MgMn2MoO6 (Pna21) was studied in r2SCAN+U, where its ferromagnetic stabilization energy relative to the lowest competing magnetic order equals -19 meV per magnetic atom.
Within DFT (r2SCAN), FeAl2 (P4/mmm) is found to have a ferromagnetic stabilization energy relative to the lowest competing magnetic order of -80.8 meV per magnetic atom.